Computed values

r2SCAN gives La3ZnGa3Ge2 [P-62m] an electrons per atom (filled shells, La 5d) of 2.3, a band centre from the Fermi level (filled shells, La 5d) of -2.42 eV, an electrons per atom (filled shells, La 4f) of 0.2, a band centre from the Fermi level (filled shells, La 4f) of -1.65 eV, an electrons per atom (filled shells, Zn 3d) of 9.9 and a band centre from the Fermi level (filled shells, Zn 3d) of -7.79 eV.
r2SCAN predicts that ScHf2Ti3N6 [C2/m] has an electrons per atom (filled shells, Sc 3d) of 1.6, a band centre from the Fermi level (filled shells, Sc 3d) of -4.33 eV, an electrons per atom (filled shells, Hf 5d) of 2.3, a band centre from the Fermi level (filled shells, Hf 5d) of -5.03 eV, an electrons per atom (filled shells, Ti 3d) of 2.5 and a band centre from the Fermi level (filled shells, Ti 3d) of -3.71 eV.
r2SCAN gives Na2MgCdF6 [P21/c] an electrons per atom (filled shells, Cd 4d) of 9.9, a band centre from the valence band top (filled shells, Cd 4d) of -4.49 eV, an electrons per atom (filled shells, F 2p) of 5.8 and a band centre from the valence band top (filled shells, F 2p) of -1.38 eV.
r2SCAN+rVV10 predicts that Cd4MnS5 [R3m, No. 160] has an electrons per atom (filled shells, Cd 4d) of 10, a band centre from the valence band top (filled shells, Cd 4d) of -7.78 eV, an electrons per atom (filled shells, Mn 3d) of 5.3, a band centre from the valence band top (filled shells, Mn 3d) of -2.27 eV, an electrons per atom (filled shells, S 3p) of 5.2 and a band centre from the valence band top (filled shells, S 3p) of -2.35 eV.
r2SCAN predicts that Sc4Mg5Ni2 [P2/m, No. 10] has an electrons per atom (filled shells, Sc 3d) of 2.1, a band centre from the Fermi level (filled shells, Sc 3d) of -1.53 eV, an electrons per atom (filled shells, Ni 3d) of 8.9 and a band centre from the Fermi level (filled shells, Ni 3d) of -2.28 eV.
r2SCAN gives LaPd2Pt3 [P6/mmm, No. 191] an electrons per atom (filled shells, Pt 5d) of 9.0 and a band centre from the Fermi level (filled shells, Pt 5d) of -3.26 eV.
r2SCAN gives NaBaIr [R-3m] an electrons per atom (filled shells, Ba 5p) of 6.0, a band centre from the Fermi level (filled shells, Ba 5p) of -13.85 eV, an electrons per atom (filled shells, Ir 5d) of 8.2 and a band centre from the Fermi level (filled shells, Ir 5d) of -2.71 eV.
r2SCAN gives RbLi2Mg2F7 [I4/mmm, No. 139] an electrons per atom (filled shells, Rb 4p) of 6.0, a band centre from the valence band top (filled shells, Rb 4p) of -6.63 eV, an electrons per atom (filled shells, F 2p) of 5.8 and a band centre from the valence band top (filled shells, F 2p) of -1.43 eV.
r2SCAN predicts that La10Sn4O3 [I4/mmm, No. 139] has an electrons per atom (filled shells, Sn 5p) of 3.0, a band centre from the Fermi level (filled shells, Sn 5p) of -1.91 eV, an electrons per atom (filled shells, O 2p) of 4.7 and a band centre from the Fermi level (filled shells, O 2p) of -5.45 eV.
r2SCAN predicts that Ni7Sn2GeAs2 [I4/mmm, No. 139] has an electrons per atom (filled shells, As 4p) of 3.6 and a band centre from the Fermi level (filled shells, As 4p) of -3.90 eV.
r2SCAN predicts that LiGdPt4 [F-43m] has an electrons per atom (filled shells, Gd 5d) of 2.1, a band centre from the Fermi level (filled shells, Gd 5d) of -3.26 eV, an electrons per atom (filled shells, Gd 4f) of 7.1, a band centre from the Fermi level (filled shells, Gd 4f) of -5.42 eV, an electrons per atom (filled shells, Pt 5d) of 9.0 and a band centre from the Fermi level (filled shells, Pt 5d) of -3.54 eV.
r2SCAN gives LaRh4Zn8 [I4/mmm, No. 139] an electrons per atom (filled shells, Zn 3d) of 10 and a band centre from the Fermi level (filled shells, Zn 3d) of -7.39 eV.
r2SCAN gives Y6GeSe3S2 [C2/m] an electrons per atom (filled shells, Y 4d) of 2.1, an electrons per atom (filled shells, Ge 4s) of 1.3, a band centre from the Fermi level (filled shells, Ge 4s) of -8.91 eV, an electrons per atom (filled shells, Ge 4p) of 3.2, a band centre from the Fermi level (filled shells, Ge 4p) of -2.33 eV and an electrons per atom (filled shells, Se 4p) of 4.7.
r2SCAN gives CuAu [Pm-3m, No. 221] an electrons per atom (filled shells, Cu 3d) of 9.8, a band centre from the Fermi level (filled shells, Cu 3d) of -2.56 eV, an electrons per atom (filled shells, Au 5d) of 9.8 and a band centre from the Fermi level (filled shells, Au 5d) of -4.77 eV.
r2SCAN predicts that VRuRhGe [I-4m2] has an electrons per atom (filled shells, Ge 4s) of 1.3, a band centre from the Fermi level (filled shells, Ge 4s) of -10.09 eV, an electrons per atom (filled shells, Ge 4p) of 2.9 and a band centre from the Fermi level (filled shells, Ge 4p) of -4.66 eV.
r2SCAN+rVV10 gives K3Pr2DyS6 [C2/m, No. 12] an electrons per atom (filled shells, K 3p) of 6.0, a band centre from the valence band top (filled shells, K 3p) of -12.60 eV, an electrons per atom (filled shells, Pr 5d) of 1.8, an electrons per atom (filled shells, Dy 5d) of 1.8, an electrons per atom (filled shells, S 3p) of 4.9 and a band centre from the valence band top (filled shells, S 3p) of -1.28 eV.